Calculated properties

A 2D slab of BiSbTe3 was studied in LDA, where its average in-plane Young's modulus of the sheet equals 60.00 N/m.
Within PET-MAD-S 1.6 (machine-learned potential), a 2D slab of molybdenum(IV) oxide (MoO2) is found to have an average in-plane Young's modulus of the sheet of 235.3 N/m.
A 2D slab of bismuth(III) oxybromide (BiOBr) was studied in PET-OMat-S (machine-learned potential), where its average in-plane Young's modulus of the sheet equals 82.05 N/m.
Within PBE, a 2D slab of boron monoarsenide (BAs) is found to have an average in-plane Young's modulus of the sheet of 116.0 N/m.
Within r2SCAN+D3(BJ), a 2D slab of diarsenic tritelluride (As2Te3) is found to have an average in-plane Young's modulus of the sheet of 38.07 N/m.
A 2D slab of molybdenum(IV) telluride (MoTe2) was studied in PBEsol, where its average in-plane Young's modulus of the sheet equals 86.10 N/m.
A 2D slab of tungsten(IV) telluride (WTe2) was studied in PBE, where its average in-plane Young's modulus of the sheet equals 87.26 N/m.
Within PBEsol, a sheet of WSSe is found to have an average in-plane Young's modulus of the sheet of 137.1 N/m.
Within PET-OMAD-S (machine-learned potential), a 2D slab of BiSbSe3 is found to have an average in-plane Young's modulus of the sheet of 46.66 N/m.
A sheet of ZnCl2 was studied in AM05, where its average in-plane Young's modulus of the sheet equals 35.25 N/m.
Within PBEsol, a sheet of HfSeO is found to have an average in-plane Young's modulus of the sheet of 120.0 N/m.
A 2D slab of niobium(IV) sulfide (NbS2) was studied in PET-OMat-S (machine-learned potential), where its average in-plane Young's modulus of the sheet equals 72.96 N/m.
A 2D slab of boron nitride (BN) was studied in PBEsol, where its average in-plane Young's modulus of the sheet equals 276.8 N/m.
A 2D slab of bismuth(III) iodide (BiI3) was studied in PBE, where its average in-plane Young's modulus of the sheet equals 9.17 N/m.
Within MACE-MPA-0 (machine-learned potential), a sheet of CdZnBr4 is found to have an average in-plane Young's modulus of the sheet of 17.42 N/m.
A sheet of Ga2SeS was studied in PET-OMat-S+D3(BJ) (machine-learned potential), where its average in-plane Young's modulus of the sheet equals 72.20 N/m.
Within r2SCAN, a sheet of Ge is found to have an average in-plane Young's modulus of the sheet of 58.50 N/m.
A 2D slab of Sc2In2SeS3Te2 was studied in PBEsol, where its average in-plane Young's modulus of the sheet equals 81.17 N/m.
Within PBEsol, a sheet of PtTe2 is found to have an average in-plane Young's modulus of the sheet of 60.83 N/m.
A 2D slab of zirconium disulphide (ZrS2) was studied in LDA, where its average in-plane Young's modulus of the sheet equals 78.51 N/m.
Within PET-OMat-S (machine-learned potential), a sheet of GeSb2Te4 is found to have an average in-plane Young's modulus of the sheet of 54.93 N/m.
Within PET-OMat-S (machine-learned potential), a sheet of ZrSeTe is found to have an average in-plane Young's modulus of the sheet of 44.36 N/m.
Within PBEsol, a 2D slab of PbSiCS is found to have an average in-plane Young's modulus of the sheet of 53.11 N/m.
A 2D slab of cobaltous bromide (CoBr2) was studied in r2SCAN, where its average in-plane Young's modulus of the sheet equals 37.12 N/m and its largest local spin magnetic moment μ_spin equals 2.591 μ_B.
A 2D slab of hafnium(IV) sulfide (HfS2) was studied in optB88-vdW, where its average in-plane Young's modulus of the sheet equals 80.57 N/m.
Within MACE-MPA-0 (machine-learned potential), a 2D slab of GeSSe is found to have an average in-plane Young's modulus of the sheet of 54.72 N/m.
A 2D slab of aluminium nitride (AlN) was studied in PBEsol, where its average in-plane Young's modulus of the sheet equals 112.8 N/m.
Within LDA, a sheet of SnO2 is found to have an average in-plane Young's modulus of the sheet of 128.0 N/m.
Within PET-OMat-S (machine-learned potential), a 2D slab of chromium disulfide (CrS2) is found to have an average in-plane Young's modulus of the sheet of 29.11 N/m.
A 2D slab of indium(II) selenide (InSe) was studied in MACE-MPA-0+D3(BJ) (machine-learned potential), where its average in-plane Young's modulus of the sheet equals 50.35 N/m.
A sheet of Cs2Se was studied in r2SCAN, where its average in-plane Young's modulus of the sheet equals 7.97 N/m.
A 2D slab of ordered SnS0.5Se1.5 was studied in PBEsol (remark: doubtful: the cells may differ in a second way, such as a distortion that only some of them made, so their differences needn't come from the stated change), where its average in-plane Young's modulus of the sheet equals 63.15 N/m.